Simulation summary

compound; case; theory; remark; energy of the crystal that it was cut from relative to the bulk monoclinic (P21/c) phase [meV per cation]
a free-standing (111) film of 5 cation layers cut from polar orthorhombic (Pca21) HfO2; polar axis c, with 6 H2O taken up on each face per 45 Å² cell; r2SCAN on r2SCAN+rVV10 geometries; not checked against measurements; 61.7
unsupported 8-cation-layer ZrO2 (112) slab cleaved from the tetragonal P42/nmc phase; indexed with a = 3.6 Å, b = 3.6 Å, c = 5.2 Å, coverage of 1 H2O per 37 Å² on each surface; r2SCAN on r2SCAN+rVV10 geometries; not checked against measurements; 79.8
unsupported 6-cation-layer Hf0.5Zr0.5O2 (001) slab cleaved from the tetragonal P42/nmc phase; bare 2×1 slab, Hf and Zr on alternating cation planes, indices based on a 3.6 × 3.6 × 5.2 Å unit cell; PBEsol on r2SCAN+rVV10 geometries; not checked against measurements; 106.7